orthorhombic TbLiO2 [#62] by r2SCAN meta-GGA => Bader partial charge averaged over Li sites 0.88 e, Bader partial charge averaged over Tb sites 2.14 e, Bader partial charge averaged over O sites -1.51 e
orthorhombic ScSeBr [#59] by r2SCAN+rVV10 => Bader partial charge averaged over Sc sites 1.84 e, Bader partial charge averaged over Se sites -1.19 e, Bader partial charge averaged over Br sites -0.66 e
cubic AlRuCrTi [#216] by r2SCAN meta-GGA => Bader partial charge averaged over Ti sites 1.29 e, Bader partial charge averaged over Cr sites 0.03 e, Bader partial charge averaged over Ru sites -2.62 e, Bader partial charge averaged over Al sites 1.31 e
orthorhombic ScCuBaTeS2 [#63] by r2SCAN+rVV10 => Bader partial charge averaged over Ba sites 1.44 e, Bader partial charge averaged over Cu sites 0.27 e, Bader partial charge averaged over Sc sites 1.81 e, Bader partial charge averaged over Te sites -1.00 e, Bader partial charge averaged over S sites -1.26 e